excess oxygen atom in a-Ni<sub>50</sub>Zr<sub>50</sub>, one model cell, saddle point controlling the easiest unbounded migration path, neighbouring Ni (1.92 Å) and Zr (2.06, 2.10, 2.17 Å), no ZPE; PBEsol on rescaled r2SCAN geometries (remark: not checked against measurements; a site's energy may be too low, if the glass itself settled; a most stable site has a host atom moved to another place, and a lower one may have been missed; for H in metallic glasses such barriers are mostly above the measured ones; a learned potential made the glass); activation barrier for diffusion 1.88 eV
excess carbon atom in a-Ti<sub>35</sub>Si<sub>22</sub>N<sub>43</sub>, single model, transition state limiting the easiest long-range path, neighbours Si (1.87 Å), Ti (1.97 Å), Ti (1.98 Å), ZPE not included; RPBE on rescaled r2SCAN geometries (remark: not checked against measurements; a site's energy may be too low, if the glass itself settled; a cell of the glass isn't fully settled; the settled glass's own saddles weren't calculated, which makes the barrier unsure; a most stable site has a host atom moved to another place, and a lower one may have been missed; for H in metallic glasses such barriers are mostly above the measured ones; a learned potential made the glass); activation barrier for diffusion 2.03 eV
excess argon atom in a-Ta<sub>2</sub>N, in one cell, at the highest saddle of the easiest endless path, with nearby atoms Ta 2.42, Ta 2.44, Ta 2.51, N 2.58, N 2.59, N 2.61, Ta 2.72, Ta 3.01, Ta 3.01 Å away, without zero-point energy; PBEsol on rescaled r2SCAN geometries (remark: not checked against measurements; a most stable site has a host atom moved to another place, and a lower one may have been missed; for H in metallic glasses such barriers are mostly above the measured ones; a learned potential made the glass); activation barrier for diffusion 4.75 eV
excess carbon atom in a-Ti<sub>42</sub>C<sub>17</sub>N<sub>41</sub>, in one cell, at the highest saddle of the easiest endless path, with nearby atoms N 2.03, Ti 2.05, Ti 2.08, Ti 2.10, Ti 2.21, N 2.27, Ti 2.30 Å away, without zero-point energy; RPBE on rescaled r2SCAN geometries (remark: not checked against measurements; the glass itself settled at a site, which makes this unsure; a most stable site has a host atom moved to another place, and a lower one may have been missed; an unconverged hop may be higher; exchange with the host's own atoms wasn't searched, and may be easier; for H in metallic glasses such barriers are mostly above the measured ones; a learned potential made the glass); activation barrier for diffusion 3.16 eV
excess carbon atom in a-Ta<sub>75</sub>Si<sub>25</sub>, average over simulation cells, zero-point energy not included; PBEsol on rescaled r2SCAN geometries (remark: not checked against measurements; the glass itself settled at a site, which makes this unsure; a most stable site has a host atom moved to another place, and a lower one may have been missed; for H in metallic glasses such barriers are mostly above the measured ones; a learned potential made the glass); activation barrier for diffusion 2.58 eV
an extra F atom in amorphous Ru70Ta30, in one cell, at the highest saddle of the easiest endless path, with nearby atoms Ta 2.04, Ta 2.06, Ru 2.24 Å away, without zero-point energy; RPBE on rescaled r2SCAN geometries (remark: not checked against measurements; the glass itself settled at a site, which makes this unsure; a most stable site has a host atom moved to another place, and a lower one may have been missed; for H in metallic glasses such barriers are mostly above the measured ones; a learned potential made the glass); activation barrier for diffusion 1.91 eV
an extra S atom in amorphous TiSi, in one cell, at the highest saddle of the easiest endless path, with nearby atoms Ti 2.26, Si 2.29, Ti 2.33, Ti 2.39, Ti 2.51, Ti 2.83 Å away, without zero-point energy; PBEsol on rescaled r2SCAN geometries (remark: not checked against measurements; a site's energy may be too low, if the glass itself settled; a most stable site has a host atom moved to another place, and a lower one may have been missed; for H in metallic glasses such barriers are mostly above the measured ones; a learned potential made the glass); activation barrier for diffusion 2.84 eV
excess fluorine atom in a-W<sub>2</sub>C, one simulation box, energy maximum along the lowest-barrier percolating route, surrounded by W at 1.98, 2.07 and 2.11 Å, before zero-point correction; PBEsol on rescaled r2SCAN geometries (remark: not checked against measurements; the glass itself settled at a site, which makes this unsure; a most stable site has a host atom moved to another place, and a lower one may have been missed; the search's rougher settings may have chosen the wrong site or path; the chain of hops may not join up in DFT; for H in metallic glasses such barriers are mostly above the measured ones; a learned potential made the glass); activation barrier for diffusion 3.19 eV
excess bromine atom in a-TiSi, in one cell, at the highest saddle of the easiest endless path, with nearby atoms Ti 2.40, Ti 2.42, Ti 2.47, Ti 2.68, Ti 3.00 Å away, without zero-point energy; PBEsol on rescaled r2SCAN geometries (remark: not checked against measurements; a site's energy may be too low, if the glass itself settled; a saddle's energy may be too low, if the glass itself settled; a most stable site has a host atom moved to another place, and a lower one may have been missed; for H in metallic glasses such barriers are mostly above the measured ones; a learned potential made the glass); activation barrier for diffusion 3.34 eV
an extra S atom in amorphous Ta4N5, mean over cells, without zero-point energy; DFT-r2SCAN (remark: not checked against measurements; a most stable site has a host atom moved to another place, and a lower one may have been missed; a site's energy may be too low, if the glass itself settled; leaves out a cell with no converged saddle; for H in metallic glasses such barriers are mostly above the measured ones; a learned potential made the glass); activation barrier for diffusion 4.43 eV